r2SCAN meta-GGA predicts that a nanosheet of C has an in-plane ⟨Y_2D⟩ of 363.7 N/m.

MACE-MPA-0 (machine-learned potential) gives HfTaO₄ (hafnium tantalum oxide) (P-4m2) (remark: without LO-TO splitting) a highest-frequency Γ mode without LO–TO splitting of 622 1/cm.

GGA-PBEsol gives LaYO₃ (lanthanum yttrium oxide) (R-3c) (remark: without LO-TO splitting) a highest-frequency Γ mode without LO–TO splitting of 630 1/cm.

GGA-PBE gives GaAlO₃ (gallium aluminum oxide) (Pm-3m) a formation enthalpy of -1.56 eV per atom.

GGA-PBEsol gives intermetallic Mn₃Fe₂Ni₅ (P4/mmm) an electronic density of states near the Fermi level (within about 0.2 eV) of 0.969 states/eV per atom, an electron spin polarization in an energy window around E_F of -63.39 % and a highest spin magnetic moment among all atomic sites of 3.512 Bohr magnetons.

GGA-PBEsol gives LiBaBi (P-6m2) a Hill-averaged shear modulus G_H of 19.84 GPa, a polycrystalline Young's modulus (Hill) of 48.38 GPa, an elastic constant C11 of 62.06 GPa, an elastic constant C12 of 16.29 GPa and an elastic constant C13 of 11.04 GPa.

r2SCAN meta-GGA predicts that Ge₃Hf₃N₈ (Pm) has an atomic volume of 14.3 Å3/atom.

GGA-PBE predicts that alpha-NiS (+1.5% [1-100] uniaxial strain) has a mean transverse strain ε_trans of -0.613 %.

GGA-PBE predicts that Cd₂HgZn₂S₅ (cadmium mercury zinc sulfide) (Cm) (+1% [010] uniaxial strain) has a longest Zn–neighbour distance in the first coordination sphere of 2.408 angstrom and a mean transverse strain ε_trans of -0.318 %.

PBE+D3(BJ) gives WPI (P-6m2) an atomic volume of 19.5 Å3/atom.

rigid-ion Morse (force field) predicts that ZrGe₂SiO₈ (Immm) has a total-energy difference E − E(ordered Cmm2) of 2.033 meV atom⁻¹.

PBE+D3 predicts that AgCuAl2S4 (I-4) (remark: without LO-TO splitting) has a highest-frequency Γ mode without LO–TO splitting of 454 1/cm.

GGA-PBEsol gives Pd₃CoGeSi₃ (Pm) ((001) plane strained biaxially by -1%) a lattice constant a of 5.444 angstrom, a b-axis length of 3.330 angstrom, a c lattice constant of 6.145 angstrom, a ρ_calc of 7.975 g cm⁻³, a mean nearest-neighbor separation of 2.366 angstrom and a minimum distance from Ge to its nearest neighbors of 2.383 angstrom.

GGA-PBEsol gives BaSnZr₂O₆ (barium tin zirconium oxide) (P4/mmm) (pressurized to 8 GPa) a lattice constant a of 4.102 angstrom, a c lattice constant of 8.198 angstrom, a ρ_calc of 6.434 g cm⁻³, a mean nearest-neighbor separation of 2.214 angstrom, a minimum distance from Ba to its nearest neighbors of 2.901 angstrom and a longest Ba–neighbour distance in the first coordination sphere of 2.914 angstrom.

GGA-PBE gives FeCoB2 (Pmn21) (+2% biaxial strain in the (001) plane) a net spin moment of 0.28 μB per atom.

GGA-PBEsol predicts that Li₂PdO₂ (lithium palladium oxide) (Immm) (in the Li₂CuO₂ lattice) has a lowest optical phonon frequency at Γ (imaginary shown as negative) of 233.9 1/cm.